DFT results

GaPt₆Mg (space group No. 123), Pt-site Al (next to 4 Mg and 8 Pt), site fraction 1/24; DFT-PBEsol; density of states within about 0.4 eV of the Fermi energy 0.612 states/eV per atom
Sr2AuGa4Ge3 (space group P-4m2), Ag substituting for Au, 1 in 4; DFT-r2SCAN; unit cell dimension a 4.621 Å; c-axis length 10.18 Å; mean distance between the dopant and its 4 nearest neighbours 2.661 Å; relative change in mean atomic volume 0.077 %
Rb₃ClBr₂ (space group No. 164); MS1; calculated band-gap energy 5.17 eV
AlPd₂LaMg (space group No. 129), (100) surface, 12.8 Å thick; DFT-r2SCAN; work function φ 3.49 eV
PtSrSb (space group No. 187), (112̄0) surface, 11.3 Å thick; DFT-PBEsol; work function φ 3.85 eV
CaGeSeO₆ (space group No. 149); r²SCAN+D3(BJ); average electron effective mass 0.59 m₀
ordered Zr₁.₅Ti₀.₅Ta₃Si₄ (space group No. 1); DFT-PBEsol; ΔE_f -0.84 eV/atom
ThNa₂K₂O₄ (space group No. 12), (001) surface, 21.3 Å thick; DFT-HSE06; surface energy γ 0.30 J m⁻²
ordered NbW₀.₅Mo₀.₅ (space group No. 123), (110) surface, 4.5 Å thick; BEEF-vdW; work function φ 4.59 eV
CuPt₄Co₃ (space group No. 123), (110) surface, 7.6 Å thick; HISS (remark: doubtful: the cells may be in different spin or electronic states, so their differences needn't come from the stated change); net magnetic moment μ 1.07 μB per atom
AlCuNi₂ (space group No. 166); DFT-PBEsol; density of states within about 0.4 eV of the Fermi energy 1.040 states/eV per atom; spin polarization around the Fermi energy -16.91 %; Voigt–Reuss–Hill shear modulus 71.10 GPa; Young's modulus E in the Hill approximation 187.2 GPa; single-crystal elastic constant C11 270.7 GPa; single-crystal elastic constant C12 125.1 GPa
Cd₇Se₆Te (space group No. 160), Cd-site Bi (site 5 of 7), site fraction 1/21; DFT-PBEsol; calculated energy of the lowest unoccupied state relative to the highest occupied state 0.000 eV
Ni₂Rh₅ (space group No. 139), neutral Ni-on-Rh antisite defect (site 1 of 3), 35-site supercell, μ_Ni at the Ni-rich limit; SevenNet-l3i5 (machine-learned potential); E_f 0.27 eV
ordered BaSe₀.₅Te₀.₅ (space group No. 59), (010) surface, 13.5 Å thick; SevenNet-0 (machine-learned potential); surface energy γ 0.19 J m⁻²
Cd2Hg2ZnTe5 (space group I-4m2); DFT-HSE06; calculated widest band gap in the vicinity of the Fermi level 0.839 eV; calculated energy of the lowest unoccupied state relative to the highest occupied state 0.839 eV
ordered InTe₀.₅S₀.₅ (space group No. 160), nanosheet, 1-layer; DFT (LDA) (remark: doubtful: it includes the strain energy of another functional's geometry); ΔE_f -0.34 eV/atom
Y2Pd3ZnSi4 (space group P-4m2), Ag substituting for Pd (4-fold site), 1 in 12; DFT-r2SCAN; unit cell dimension a 4.088 Å; c-axis length 10.27 Å; mean distance between the dopant and its 4 nearest neighbours 2.575 Å; relative change in mean atomic volume 0.668 %
AuO (space group No. 88), (110) surface, 9.6 Å thick; MS0; EA 6.14 eV
In₃Ag₂Au₃ (space group No. 12), In-site Sn (next to 4 Ag and 6 Au), site fraction 1/9; DFT-HSE06; density of states within about 0.4 eV of the Fermi energy 0.260 states/eV per atom
ordered Hf₀.₅Ti₀.₅NiSi₀.₇₅Ge₀.₂₅ (space group No. 8); DFT-HSE06; enthalpy of mixing ΔH_mix from the R3m end members HfTiNi₂Si₂ and HfTiNi₂Ge₂ 3.665 meV per atom
Pd₃La₂Ge₅ (space group No. 15), neutral native Ge interstitial, pure-element reservoirs, 40-atom supercell; PET-MAD-S 1.6 (machine-learned potential); E_f 2.84 eV
CaPb2O2Cl2, neutral O vacancy in a sheet, 35-atom cell; DFT-r2SCAN; ionization potential (IP) 4.78 eV
Y2Pt5Cu5 (space group Pmmm), neutral H interstitial, 24-atom cell, from the pure elements; DFT-HSE06 (remark: doubtful: it includes the strain energy of another functional's geometry); E_f 0.35 eV
Ga₂Ce (space group No. 191), (112̄0) surface, 4.2 Å thick; SevenNet-0 (machine-learned potential); surface energy γ 0.94 J m⁻²